Calculated properties

We ran r2SCAN molecular dynamics on the F knock-on in aluminum fluoride (AlF₃) (α-AlF₃ structure, PKA bonded to 2 Al, 176-atom cell, T = 0 K, PKA direction [0.7 0.3 -1 0.95], 28° off the closest bond direction, path passing 0.8 Å from the F atom 5.0 Å downstream, one run with E_PKA = 42.8 eV) and found that its t(E_pot,max) is 67.2 fs, its distance of the primary knock-on atom (PKA) from its initial position when the potential energy is highest is 3.55 Å, its closest approach between any two aluminum atoms in the cell is 2.81 Å, its minimum Al–F pair separation r_min attained in the simulation box is 1.15 Å and its closest approach between any two fluorine atoms in the cell is 1.32 Å.
We ran r2SCAN molecular dynamics on the O knock-on in disilicon dinitride oxide (Si₂N₂O) (sinoite-type, c < b < a setting, 2-coordinated by Si, 200-atom cell, T = 0 K, PKA aimed ~3° off a bond axis, towards the bonded neighbour, 3° from the closest bond direction, 84° from c, passing 0.1 Å from the Si atom 1.6 Å ahead, one run, E_PKA = 51.4 eV) (remark: the pseudopotentials are a few % off in the closest collision) and found that its t(E_pot,max) is 87.6 fs, its distance of the primary knock-on atom (PKA) from its initial position when the potential energy is highest is 3.38 Å, its closest approach between any two nitrogen atoms in the cell is 2.44 Å, its minimum N–O pair separation r_min attained in the simulation box is 1.93 Å, its minimum N–Si pair separation r_min attained in the simulation box is 1.47 Å and its closest approach between any two oxygen atoms in the cell is 2.24 Å.
We ran r2SCAN molecular dynamics on the S knock-on in tungsten disulfide (WS₂) (2H, PKA with 3 W neighbours, 150 atoms, T = 0 K, r2SCAN+rVV10 lattice, direction [-0.18 -0.82 1 0.12], 50° from the closest bond vector, passing 0.8 Å from the W atom 3.9 Å ahead, one run with E_PKA = 11.9 eV) and found that its t(E_pot,max) is 65.8 fs, its distance of the primary knock-on atom (PKA) from its initial position when the potential energy is highest is 2.17 Å, its closest approach between any two sulfur atoms in the cell is 1.82 Å, its minimum S–W pair separation r_min attained in the simulation box is 1.97 Å and its closest approach between any two tungsten atoms in the cell is 2.80 Å.